Simulation summary

crystal, space group, theory, mean distance from the In site to its 5 nearest neighbours [Å]
InSb3Se3Te3, Cm, PBE+D3(BJ), 2.817